r2SCAN meta-GGA gives carbon-site germanium (Ge_C) (next to 2 Hf and 4 Ti) in monoclinic Ti3Hf2C2N3 in C2 (on 1 of 10 sublattice sites) a unit-cell edge length a of 5.429 Å, a lattice parameter b of 15.74 Å, a c of 3.167 Å, a ⟨dNN⟩ (dopant site, 6-fold coordination) of 2.405 Å and a per-atom volume change ΔV/V0 of 2.500 %.
r2SCAN meta-GGA predicts that Ti2PdN in P63/mmc has a unit-cell edge length a of 2.966 Å and a c of 13.30 Å.